Pb2MgSn3Se6 (space group C2/m) by r2SCAN => energy of formation -0.65 eV per atom
monoclinic AlIn4Sb3P2 (space group No. 8), biaxially strained by +0.5% in the (001) plane by PET-OMAD-S (machine-learned potential) (remark: without LO-TO splitting) => top optical phonon 397 cm⁻¹
hexagonal AlInO2 (space group No. 194) by LAK => energy of formation -2.43 eV per atom
triclinic Ti2SSe3 (space group No. 2) by rVV10 => energy of formation -1.16 eV per atom
trigonal GaInSc2N4 (space group No. 156) by GW (G0W0@r²SCAN) => calculated smallest direct gap 2.477 eV
orthorhombic AlAsO4 (aluminum orthoarsenate) (space group No. 63) by LAK (remark: doubtful: it includes the strain energy of another functional's geometry) => energy of formation -2.21 eV per atom [experiment: AlAsO4 (P3121): formation enthalpy -1431.1 kJ/mol, or -2.4721 eV/atom (298.15 K)]
tetragonal Cd5S2Se2Te (space group No. 119) by HSE06 (remark: doubtful) => hole mass (harmonic mean over directions) 0.338 m_e
hexagonal gallium mononitride by PBEsol => mean lattice thermal conductivity at 300 K 224.7 W/(m K), lattice thermal conductivity across the c axis at 300 K 226.1 W/(m K), lattice thermal conductivity along the c axis at 300 K 222.0 W/(m K), mean lattice thermal conductivity at 300 K with a single isotope of each element 304.1 W/(m K) [experiment: thermal conductivity 2 W/(cm K), or 200 W/(m K) (300 K), thermal conductivity 2 W/(cm K) (single crystal, 1e+18 carriers per cm³, in the basal plane, 298 K, n-type, laser flash), thermal conductivity 2 W/(cm K) (single crystal, 1e+18 carriers per cm³, along c, 298 K, n-type, laser flash)]
trigonal SnYCsCl6 (space group No. 149), ε_biax = -2.25% in the (0001) plane, all other strains zero by r²SCAN+SOC => energy relative to the unstrained cell 5.276 meV/atom, mean in-plane stress, positive in tension -1.037 GPa
AuGaSe2 (space group P42/m), -1% biaxial strain in the (110) plane by PET-OMat-S (machine-learned potential) => lowest optical phonon at the zone centre (negative if imaginary) 40.21 cm⁻¹
orthorhombic Al4CdPdY2 (space group No. 38) by PET-OMat-S (machine-learned potential) => volume 20.0 Å³ per atom
tetragonal RhCaSi (space group No. 129) by r2SCAN => resistivity at 300 K 19.0 μΩ cm
orthorhombic AuKCsSb (space group No. 40) by r²SCAN-L (remark: doubtful: it includes the strain energy of another functional's geometry) => energy of formation -0.58 eV per atom
orthorhombic ScLuSe2BrCl (space group No. 25) by r2SCAN => mean electron mass 1.48 electron masses
monoclinic ZrHfGe2O8 (space group No. 8), 15 GPa by HSE06 => volume 11.4 Å³ per atom
tetragonal SnBaLiNaO4 (space group No. 82) by r²SCAN+D3(BJ) => mean electronic relative permittivity 3.383, long-wavelength refractive index (mean over directions) 1.839, birefringence (extraordinary less ordinary index) 0.022
hexagonal perovskite barium nickel trioxide, biaxially strained by +3% in the (0001) plane by LDA => calculated smallest direct gap 1.251 eV
hexagonal ZnSc2C (space group No. 194) by HSE06 => volume 17.6 Å³ per atom
ZnTl2SnP4 (space group I-42m) by PBEsol => volume 24.6 Å³ per atom
Ba2CaPbTe4 (space group P2/m) by r2SCAN (remark: without LO-TO splitting) => top optical phonon 163 cm⁻¹
monoclinic PdBaO3 (space group No. 12) by OFR2 => calculated band gap 1.54 eV
tetragonal Ru2MgGe2 (space group No. 139) by LAK => density of states within about 0.2 eV of the Fermi level 0.190 states/eV per atom
tetragonal Ga4PtZn3 (space group No. 123) by PET-OMat-S (machine-learned potential) => energy of formation -0.08 eV per atom
rhombohedral InFrSe2 (space group No. 166) by HISS => elastic Debye temperature 174.3 K
rhombohedral Ba4N2HCl (space group No. 166) by vdW-DF3-opt2 => energy of formation -1.10 eV per atom
rhombohedral OsFrF6 (space group No. 166), biaxially strained by -1% in the (10-10) plane by r²SCAN+D3(BJ)-ATM => net moment 0.38 μB per atom
K2LiGaF6 (space group Fm-3m) by SevenNet-0 (machine-learned potential) => energy of formation -2.84 eV per atom
rhombohedral RhNaSe2 (space group No. 166) by rev-vdW-DF2 => energy of formation -0.68 eV per atom
tetragonal Zn2SnCdTe4 (space group No. 82), uniaxial [001] strain of -0.75% by PET-OMat-S (machine-learned potential) => volume 35.1 Å³ per atom
alpha-selenious anhydride, +2.25% shear, axes [110] and [001] by GW (G0W0@r²SCAN) => calculated band gap 5.59 eV
rhombohedral Al2GaB2As5 (space group No. 160) by PET-OMat-S (machine-learned potential) => volume 19.7 Å³ per atom
hexagonal NbZr5C2N4 (space group No. 187) by PET-OMAD-S (machine-learned potential) => energy of formation -1.44 eV per atom